Na2LaInF8 (Pmmm) was studied in HSE, where its calculated least direct gap equals 6.82 eV and its calculated band gap with spin-orbit coupling equals 6.75 eV.
La2Fe3Co (R-3m) was studied in r²SCAN, where its electrons per atom (filled shells, Fe 3d) equals 6.7 and its band centre from the Fermi level (filled shells, Fe 3d) equals -2.63 eV.
ZrSiAs (Pnma) was studied in r²SCAN, where its electrons per atom (filled shells, Zr 4d) equals 3.1, its band centre from the Fermi level (filled shells, Zr 4d) equals -2.49 eV, its electrons per atom (filled shells, Si 3p) equals 2.8, its electrons per atom (filled shells, As 4s) equals 1.6, its band centre from the Fermi level (filled shells, As 4s) equals -11.15 eV and its electrons per atom (filled shells, As 4p) equals 3.6.
Within r²SCAN, Eu2CrH6 (Fm-3m) is found to have a calculated whole band gap of the insulating spin of 2.62 eV.
NiHf2S4 (Cm) was studied in r²SCAN, where its mean Bader charge (Ni) equals 0.32 e, its mean Bader charge (Hf) equals 2.13 e and its mean Bader charge (S) equals -1.14 e.
Within r²SCAN, GdY7O12 (I212121) is found to have a mean Bader basin volume (Gd) of 15.2 Å³, a mean Bader basin volume (Y) of 13.0 Å³ and a mean Bader basin volume (O) of 16.2 Å³.
Within r²SCAN, Dy (R-3m) is found to have a states at the Fermi level of 0.78 per eV per atom.
Rb3La3PaS8 (R-3m) was studied in r2SCAN+rVV10, where its mean electron effective mass equals 1.20 m_e.
Within r²SCAN, La3Ir2Zn (Pnma) is found to have a field gradient Vzz (Zn) of 7.97 ×10²¹ V/m², a field gradient's asymmetry (Zn) of 0.29, a quadrupole coupling size (Zn) of 23.5 MHz and a highest NQR line (Zn) of 6.93 MHz.
Within r2SCAN+U+rVV10, Cs2TlMoBr6 (Fm-3m) is found to have an energy above hull of 27 meV/atom, a density of 4.71 g/cm³ and a formation energy with spin-orbit coupling of -1.377 eV/atom.
YbCu2Ge2 (I4/mmm) was studied in r²SCAN (remark: metallic, and in good metals electrons carry most of the heat), where its bulk over shear modulus equals 1.96, its longitudinal sound speed equals 4.30 km/s, its transverse sound speed equals 2.37 km/s, its mean sound speed equals 2.64 km/s, its Debye temperature equals 307 K and its minimum lattice thermal conductivity equals 0.77 W/(m K).
Within r2SCAN+rVV10, La2GaBi (Cmcm) is found to have an interband ε2 (0.5 eV) of 15, an interband ε2 (0.75 eV) of 14, an interband ε2 (1 eV) of 17, an interband ε2 (1.25 eV) of 14, an interband ε2 (1.5 eV) of 14 and an interband ε2 (2 eV) of 15.